According to DFT-r2SCAN, planar-constrained hexagonal h-AlN with 8.33% of the cations replaced by Mg and 8.33% by Zr (lattice-matched in plane to wurtzite (0001), biaxially strained by +1%, one SQS supercell (Al40Mg4Zr4N48)) (remark: not checked against measurements) has an a lattice parameter of 3.210 Å and a cell length c of 4.451 Å. At the DFT-r2SCAN level, rs-AlN with 12.5 cation% Be and 12.5 cation% Ti (unstressed, disorder represented by a single Al36Be6Ti6N48 quasirandom cell) (remark: not checked against measurements) shows an a lattice parameter of 4.060 Å.